Computed values

Formula & Symmetry & Case & Method & Remark & Result \\
\hline
tetragonal InBSb$_{2}$ & P$\bar{4}$m2, No. 115 & uniaxially strained by +1.6% along [001], zero transverse strain & HISS+SOC & - & density of states within about 0.2 eV of the Fermi level 0.027 states/eV per atom \\
tetragonal ScRhGa$_{5}$ & P4/mmm, No. 123 & - & MS1 & - & density of states within about 0.2 eV of the Fermi level 0.294 states/eV per atom \\
monoclinic Ru$_{2}$PtCuAl$_{2}$ & C2, No. 5 & - & PBEsol & - & density of states within about 0.2 eV of the Fermi level 0.619 states/eV per atom; shear modulus (Hill average) 94.93 GPa; Young's modulus (Hill average) 248.9 GPa; Drude plasma energy (mean over directions) 3.911 eV; resistivity times mean free path, ρλ (mean over directions) 13.42 10⁻¹⁶ Ω m²; Poisson's ratio (Hill average) 0.311 \\
orthorhombic Pb$_{2}$Ge$_{3}$C & Imm2, No. 44 & fixed Sn$_{2}$Ge$_{3}$C cell & HSE06 & doubtful & density of states within about 0.2 eV of the Fermi level 0.076 states/eV per atom \\
trigonal HfSnS$_{2}$Te$_{2}$ & P$\bar{3}$m1, No. 164 & - & optB88-vdW & - & density of states within about 0.2 eV of the Fermi level 0.208 states/eV per atom \\
monoclinic TiSnTe$_{6}$ & Pm, No. 6 & - & OFR2 & - & density of states within about 0.2 eV of the Fermi level 0.520 states/eV per atom \\
rhombohedral CdGa$_{4}$Bi$_{4}$O & R3m, No. 160 & - & HISS & - & density of states within about 0.2 eV of the Fermi level 0.035 states/eV per atom \\
linzhiite (iron disilicide) & - & (001) biaxial strain, ε = -0.8% & r²SCAN & - & density of states within about 0.2 eV of the Fermi level 0.368 states/eV per atom; mean Fermi velocity 2.711 10⁵ m/s; energy relative to the unstrained cell 2.038 meV/atom; mean in-plane stress, positive in tension -3.430 GPa \\